* orthorhombic IrLu5LaTe2 [Amm2, no. 38]: HSE06 mean density of states in a window of roughly ±0.2 eV centred on E_F 0.639 states/eV per atom
* orthorhombic K3NaAg2SbBi [Imm2, no. 44]: HSE06 ρ 4.225 g cm⁻³, ⟨d_NN⟩ 3.124 angstrom, a 10.38 angstrom, lattice parameter b 12.45 angstrom, lattice constant c 8.354 angstrom
* cubic Sr3GeO5 [P-43m, no. 215]: PBEsol compression modulus 90 GPa
* Ruddlesden-Popper ZrBa2O4, +3% [001] uniaxial strain, lateral dimensions fixed: OFR2 median optical transition energy E_med 7.939 eV, strain-induced change in total energy 8.089 meV/atom, applied uniaxial stress (σ > 0 for tension) 5.214 GPa